First-principles data

| Formula | Space group | Case | Functional | Remark | Result |
|---|---|---|---|---|---|
| Ca2AlBiO6 | P21/c | (010) surface, 8.4 Å film | PBEsol | - | E_vac − E_VBM 5.92 eV |
| Sn3ScMg2 | Cmmm, #65 | - | BEEF-vdW | - | average volume per atom 23.7 Å³/atom |
| Zr2Nb2Pd | I4/mmm | (101) surface, 13.1 Å film | BEEF-vdW | doubtful: it includes the strain energy of another functional's geometry | surface energy γ 2.21 J/m^2 |
| Cu2ZnI4 | I-42m | (101) surface, 21.3 Å film | r2SCAN | - | surface energy γ 0.12 J/m^2 |
| Ba3Sc2HfO9 | P-3m1 | neutral Ba vacancy (site 1 of 2), 30-atom cell, from the pure elements | PBEsol | - | ΔEf 9.52 eV |
| CuCaF6 | R-3, #148 | neutral missing Ca atom, 32-atom cell, from the pure elements | HSE06 | doubtful: it includes the strain energy of another functional's geometry | ΔEf 13.93 eV |
| Pt3S2TeSe3 | - | sheet | LDA | doubtful | electron affinity (EA) 4.84 eV |
| Cu4Pt(110) surface | I4/mmm, #139 | 3.9 Å film | HSE06 | doubtful | density of states N(E) averaged over approximately EF ± 0.2 eV 0.259 states/eV per atom |
| PdPtSrO6(11-20) surface | P312, #149 | 5.2 Å film | r2SCAN | - | surface energy γ 1.20 J/m^2 |
| AlV6Ge | Pm-3, #200 | As atom occupying a Ge lattice site, 1 in 4 | r2SCAN | - | density of states N(E) averaged over approximately EF ± 0.4 eV 1.171 states/eV per atom; near-EF spin polarization -16.28 %; total spin magnetic moment of the cell 8.487 μ_B; highest spin magnetic moment among all atomic sites 0.305 μ_B |
| Ra2CaSeO6 | Fm-3m | - | r2SCAN | doubtful | hole eff. mass (directional harmonic avg.) 2.278 m0 |
| Ti6Sn2O | P-3m1 | (0001) surface, 14.2 Å film | PBEsol | - | work function 4.38 eV |
| Ga3AlNPAs2 | Cm, #8 | - | GFN1-xTB (tight binding) | - | average volume per atom 19.8 Å³/atom |
| Ba4Bi2S | C2/m | neutral S vacancy, 28-atom cell, from the pure elements | AM05 | doubtful: it includes the strain energy of another functional's geometry | ΔEf 4.91 eV |
| PdAu7Ag4 | P-1 | neutral Au vacancy (site 2 of 4), 24-atom cell, from the pure elements | HSE06 | doubtful: it includes the strain energy of another functional's geometry | ΔEf 0.88 eV |
| GaRh2CaGe | I4mm, #107 | Si atom occupying a Ga lattice site, 1 in 5 | HSE06 | - | density of states N(E) averaged over approximately EF ± 0.4 eV 0.298 states/eV per atom |
| MnCs2Cl6(110) surface | Fm-3m, #225 | 14.3 Å film | WC | - | E_vac − E_VBM 6.47 eV |
| RbLiRhF6 | P312 | (11-20) surface, 5.3 Å film | r²SCAN+rVV10 | - | E_vac − E_VBM 7.30 eV |
| VSiC2 | P3m1, #156 | P atom occupying a Si lattice site (site 2 of 3), 1 in 12 | r2SCAN | - | length of lattice vector a 3.099 Å; cell parameter along the c axis 15.68 Å; average distance from the impurity site to the 4 nearest atoms 1.833 Å; volume change per atom -0.330 % |
| Pt3Au2Cu4 | C2/m | (001) surface, 15.6 Å film | PET-OMat-S (machine-learned potential) | - | surface energy γ 1.83 J/m^2 |
| GaIr4Y4 | C2/m, #12 | neutral missing Ir atom (10-fold site), 27-atom cell, from the pure elements | PBEsol | - | ΔEf 1.49 eV |
| Cd5MgSeTe5 | Pm, #6 | As atom occupying a Te lattice site (site 1 of 5), 1 in 10 | LDA | doubtful: it includes the strain energy of another functional's geometry | ΔE_sub 1.35 eV |
| Ge2Si3C2 | Cm, #8 | neutral missing Ge atom (site 3 of 4), 42-atom cell | r²SCAN+SOC | - | density of states N(E) averaged over approximately EF ± 0.4 eV 0.202 states/eV per atom |
| MoTa3(100) surface | C2/m, #12 | 9.2 Å film | PBEsol | - | density of states N(E) averaged over approximately EF ± 0.2 eV 0.943 states/eV per atom |